{"formula": "beta-Si₃N₄ (0001) surface, 6.0 NH₂/nm² + 6.0 NH/nm²", "case": "reaction N-H* + HfCl4 → N-HfCl3* + HCl (first ligand exchange), A = 1.50 nm² per surface cell", "xc": "r2SCAN+rVV10", "remark": "not checked against measurements", "precursor-state adsorption energy before reaction (negative = bound) [eV]": -1.35}